Relaxed structures from a DFT study of these cases:
- a bilayer of α-In2Se3-type In2S3 (fourfold side up) on α-In2Se3-type In2S3 (fourfold side down) in AbBcA BaCcB stacking; under a vertical pressure of 2 GPa, sites lettered from the bottom, anions in capitals
- a bilayer of α-In2Se3-type In2S3 (fourfold side up) on α-In2Se3-type In2S3 (fourfold side down) midway between AbBcA BaCcB and AbBcA CbAaC stacking; under a vertical pressure of 2 GPa, sites lettered from the bottom, anions in capitals
- a bilayer of α-In2Se3-type In2S3 (fourfold side up) on α-In2Se3-type In2S3 (fourfold side down) in AbBcA AcBbA stacking; under a vertical pressure of 2 GPa, sites lettered from the bottom, anions in capitals
- a bilayer of α-In2Se3-type In2S3 (fourfold side up) on α-In2Se3-type In2S3 (fourfold side down) sliding from AbBcA BaCcB to AbBcA CbAaC stacking; under a vertical pressure of 2 GPa, sites lettered from the bottom, anions in capitals

They can include metastable forms, forms that only their symmetry keeps from distorting, and reference structures, such as a clean host or a free molecule. Many lattices were held, and may come from another functional.

A free-standing sheet (4 In and 6 S atoms), relaxed in r2SCAN+rVV10 under a vertical pressure of 2 GPa:
10
Lattice="3.3495 -1.9338 0 3.3495 1.9338 0 0 0 30" pbc="T T F"
S 0 0 6.982
In 2.233 0 8.107
S 2.233 0 10.479
In 4.466 0 12.087
S 0 0 13.278
S 0 0 16.722
In 4.466 0 17.913
S 2.233 0 19.521
In 2.233 0 21.893
S 0 0 23.018

A free-standing sheet (4 In and 6 S atoms), relaxed in r2SCAN+rVV10 with the layers' lateral shift held under a vertical pressure of 2 GPa:
10
Lattice="3.3495 -1.9338 0 3.3495 1.9338 0 0 0 30" pbc="T T F"
S 0.08 0 7.416
In 2.319 0 8.541
S 2.198 0 10.91
In 4.402 0 12.518
S 6.632 0 13.705
S 2.078 0 16.428
In 6.578 0 17.601
S 3.94 0 19.379
In 2.07 0 21.169
S 6.548 0 22.333

A free-standing sheet (4 In and 6 S atoms), relaxed in r2SCAN+rVV10 under a vertical pressure of 2 GPa:
10
Lattice="3.3495 -1.9338 0 3.3495 1.9338 0 0 0 30" pbc="T T F"
S 0 0 7.35
In 2.233 0 8.475
S 2.233 0 10.847
In 4.466 0 12.455
S 0 0 13.64
S 2.233 0 16.359
In 0 0 17.546
S 4.466 0 19.152
In 4.466 0 21.525
S 2.233 0 22.65

A free-standing sheet (4 In and 6 S atoms), relaxed in r2SCAN+rVV10 with the layers' lateral shift held under a vertical pressure of 2 GPa:
10
Lattice="3.3495 -1.9338 0 3.3495 1.9338 0 0 0 30" pbc="T T F"
S 5.474 0 7.671
In 0.994 0 8.834
S 2.835 0 10.638
In 5.416 0 12.401
S 0.912 0 13.574
S 3.008 0 16.297
In 0.782 0 17.483
S 5.164 0 19.101
In 4.725 0 21.437
S 2.511 0 22.564

A free-standing sheet (4 In and 6 S atoms), relaxed in r2SCAN+rVV10 with the layers' lateral shift held under a vertical pressure of 2 GPa:
10
Lattice="3.3495 -1.9338 0 3.3495 1.9338 0 0 0 30" pbc="T T F"
S 6.683 0 7.285
In 2.217 0 8.41
S 2.237 0 10.782
In 4.477 0 12.39
S 0.017 0 13.578
S 3.367 0 16.422
In 1.127 0 17.61
S 5.586 0 19.218
In 5.566 0 21.59
S 3.334 0 22.715

A free-standing sheet (4 In and 6 S atoms), relaxed in rev-vdW-DF2 under a vertical pressure of 2 GPa:
10
Lattice="3.3693 -1.9453 0 3.3693 1.9453 0 0 0 31" pbc="T T F"
S 0 0 7.467
In 2.246 0 8.609
S 2.246 0 11.002
In 4.492 0 12.602
S 0 0 13.811
S 0 0 17.189
In 4.492 0 18.398
S 2.246 0 19.998
In 2.246 0 22.391
S 0 0 23.533

A free-standing sheet (4 In and 6 S atoms), relaxed in rev-vdW-DF2 with the layers' lateral shift held under a vertical pressure of 2 GPa:
10
Lattice="3.3693 -1.9453 0 3.3693 1.9453 0 0 0 31" pbc="T T F"
S 0.087 0 7.914
In 2.339 0 9.056
S 2.209 0 11.446
In 4.423 0 13.047
S 6.665 0 14.254
S 2.092 0 16.879
In 6.619 0 18.073
S 3.959 0 19.854
In 2.081 0 21.649
S 6.588 0 22.828

A free-standing sheet (4 In and 6 S atoms), relaxed in rev-vdW-DF2 under a vertical pressure of 2 GPa:
10
Lattice="3.3693 -1.9453 0 3.3693 1.9453 0 0 0 31" pbc="T T F"
S 0 0 7.848
In 2.246 0 8.989
S 2.246 0 11.382
In 4.492 0 12.983
S 0 0 14.188
S 2.246 0 16.81
In 0 0 18.018
S 4.492 0 19.618
In 4.492 0 22.012
S 2.246 0 23.153

A free-standing sheet (4 In and 6 S atoms), relaxed in rev-vdW-DF2 with the layers' lateral shift held under a vertical pressure of 2 GPa:
10
Lattice="3.3693 -1.9453 0 3.3693 1.9453 0 0 0 31" pbc="T T F"
S 5.452 0 8.237
In 0.948 0 9.417
S 2.848 0 11.206
In 5.497 0 12.983
S 0.978 0 14.178
S 3.732 0 16.819
In 1.521 0 18.016
S 5.649 0 19.781
In 3.806 0 21.592
S 1.577 0 22.771

A free-standing sheet (4 In and 6 S atoms), relaxed in rev-vdW-DF2 with the layers' lateral shift held under a vertical pressure of 2 GPa:
10
Lattice="3.3693 -1.9453 0 3.3693 1.9453 0 0 0 31" pbc="T T F"
S 6.705 0 7.783
In 2.211 0 8.924
S 2.259 0 11.317
In 4.517 0 12.917
S 0.031 0 14.126
S 3.401 0 16.874
In 1.148 0 18.083
S 5.628 0 19.683
In 5.58 0 22.076
S 3.336 0 23.217

A free-standing sheet (4 In and 6 S atoms), relaxed in optB86b-vdW under a vertical pressure of 2 GPa:
10
Lattice="3.3621 -1.9411 0 3.3621 1.9411 0 0 0 31" pbc="T T F"
S 0 0 7.463
In 2.241 0 8.609
S 2.241 0 10.999
In 4.483 0 12.6
S 0 0 13.812
S 0 0 17.188
In 4.483 0 18.4
S 2.241 0 20.001
In 2.241 0 22.391
S 0 0 23.537

A free-standing sheet (4 In and 6 S atoms), relaxed in optB86b-vdW with the layers' lateral shift held under a vertical pressure of 2 GPa:
10
Lattice="3.3621 -1.9411 0 3.3621 1.9411 0 0 0 31" pbc="T T F"
S 0.093 0 7.91
In 2.341 0 9.055
S 2.199 0 11.442
In 4.409 0 13.044
S 6.647 0 14.253
S 2.088 0 16.882
In 6.604 0 18.079
S 3.961 0 19.858
In 2.072 0 21.646
S 6.568 0 22.83

A free-standing sheet (4 In and 6 S atoms), relaxed in optB86b-vdW under a vertical pressure of 2 GPa:
10
Lattice="3.3621 -1.9411 0 3.3621 1.9411 0 0 0 31" pbc="T T F"
S 0 0 7.842
In 2.241 0 8.987
S 2.241 0 11.378
In 4.483 0 12.979
S 0 0 14.187
S 2.241 0 16.811
In 0 0 18.022
S 4.483 0 19.622
In 4.483 0 22.013
S 2.241 0 23.159

A free-standing sheet (4 In and 6 S atoms), relaxed in optB86b-vdW with the layers' lateral shift held under a vertical pressure of 2 GPa:
10
Lattice="3.3621 -1.9411 0 3.3621 1.9411 0 0 0 31" pbc="T T F"
S 5.433 0 8.238
In 0.94 0 9.422
S 2.852 0 11.205
In 5.486 0 12.981
S 0.979 0 14.177
S 3.726 0 16.821
In 1.518 0 18.02
S 5.649 0 19.783
In 3.791 0 21.586
S 1.565 0 22.768

A free-standing sheet (4 In and 6 S atoms), relaxed in optB86b-vdW with the layers' lateral shift held under a vertical pressure of 2 GPa:
10
Lattice="3.3621 -1.9411 0 3.3621 1.9411 0 0 0 31" pbc="T T F"
S 6.686 0 7.776
In 2.201 0 8.922
S 2.256 0 11.312
In 4.511 0 12.913
S 0.035 0 14.123
S 3.397 0 16.877
In 1.149 0 18.087
S 5.619 0 19.688
In 5.563 0 22.078
S 3.324 0 23.224

A free-standing sheet (4 In and 6 S atoms), relaxed in LDA under a vertical pressure of 2 GPa:
10
Lattice="3.3121 -1.9122 0 3.3121 1.9122 0 0 0 30" pbc="T T F"
S 0 0 7.086
In 2.208 0 8.214
S 2.208 0 10.575
In 4.416 0 12.144
S 0 0 13.342
S 0 0 16.658
In 4.416 0 17.856
S 2.208 0 19.425
In 2.208 0 21.786
S 0 0 22.914

A free-standing sheet (4 In and 6 S atoms), relaxed in LDA with the layers' lateral shift held under a vertical pressure of 2 GPa:
10
Lattice="3.3121 -1.9122 0 3.3121 1.9122 0 0 0 30" pbc="T T F"
S 0.079 0 7.551
In 2.292 0 8.68
S 2.175 0 11.039
In 4.353 0 12.608
S 6.557 0 13.805
S 2.069 0 16.333
In 6.516 0 17.516
S 3.912 0 19.267
In 2.026 0 21.017
S 6.455 0 22.184

A free-standing sheet (4 In and 6 S atoms), relaxed in LDA under a vertical pressure of 2 GPa:
10
Lattice="3.3121 -1.9122 0 3.3121 1.9122 0 0 0 30" pbc="T T F"
S 0 0 7.485
In 2.208 0 8.614
S 2.208 0 10.975
In 4.416 0 12.543
S 0 0 13.739
S 2.208 0 16.259
In 0 0 17.458
S 4.416 0 19.024
In 4.416 0 21.386
S 2.208 0 22.515

A free-standing sheet (4 In and 6 S atoms), relaxed in LDA with the layers' lateral shift held under a vertical pressure of 2 GPa:
10
Lattice="3.3121 -1.9122 0 3.3121 1.9122 0 0 0 30" pbc="T T F"
S 5.342 0 7.884
In 0.916 0 9.051
S 2.821 0 10.799
In 5.407 0 12.543
S 0.97 0 13.728
S 3.681 0 16.27
In 1.502 0 17.457
S 5.578 0 19.19
In 3.721 0 20.956
S 1.527 0 22.121

A free-standing sheet (4 In and 6 S atoms), relaxed in LDA with the layers' lateral shift held under a vertical pressure of 2 GPa:
10
Lattice="3.3121 -1.9122 0 3.3121 1.9122 0 0 0 30" pbc="T T F"
S 6.577 0 7.415
In 2.158 0 8.543
S 2.227 0 10.904
In 4.452 0 12.472
S 0.042 0 13.671
S 3.354 0 16.329
In 1.14 0 17.528
S 5.539 0 19.096
In 5.471 0 21.457
S 3.265 0 22.585

A free-standing sheet (4 In and 6 S atoms), relaxed in r2SCAN+rVV10 with the layers' lateral shift held under a vertical pressure of 2 GPa:
10
Lattice="3.3495 -1.9338 0 3.3495 1.9338 0 0 0 30" pbc="T T F"
S 3.405 1.72 7.292
In 2.292 -0.229 8.419
S 2.195 0.101 10.769
In 4.422 0.171 12.383
S 3.317 -1.762 13.571
S 3.317 0.312 16.429
In 1.073 0.313 17.617
S 5.544 0.383 19.231
In 2.292 -1.222 21.581
S 3.405 0.697 22.708
